Computed values

Crystal  Space group  Case  Method  Remark  Calculated Eg^dir [eV]  expt.
lithium fluoride  -  -  GW (G₀W₀@PBE)  -  13.73  band gap 14.4 eV
SnGeS2  Cmc21  -  DFT-LDA  -  0.905  -
Ga4Se3Te3  Pm, No. 6  -  HSE  -  0.665  -
alpha-SnSe  Pnma  +2.25% shear strain between [001] and [100]  rev-vdW-DF2  -  0.719  unstrained SnSe (orthorhombic, Pnma): smallest direct gap 1.2 eV (300 K)
SnGe4SeTe4  R3m, No. 160  uniaxial [0001] strain of -0.75%  GGA-PBE  -  0.435  -
TaNbSe5  Pmn21  -  PBE0@PBE  -  2.219  -
Al3PAs2  P3m1, No. 156  biaxial ε∥ = +1.2%, (0001) plane  GW (G₀W₀@PBE)  -  2.631  -
magnesium metasilicate  C2/m, No. 12  at a pressure of 6 GPa  HSE06@PBE  -  6.888  MgSiO3 (enstatite, Pbca) at ambient pressure: band gap 8.8 eV (300 K, normal-incidence specular reflectance)
MgCdTe2  P3m1  +1.5% biaxial strain in the (0001) plane  r²SCAN  -  1.809  -
YCsO2  P4mm, No. 99  lattice fixed to that of CsLaO2  DFT-LDA  -  0.270  -
cubic lead titanate  Pm-3m, No. 221  -  HSE03  -  2.486  -
titanium orthosilicate  F-43m, No. 216  lattice fixed to that of GeSiO4  GGA-PBEsol  doubtful  4.850  -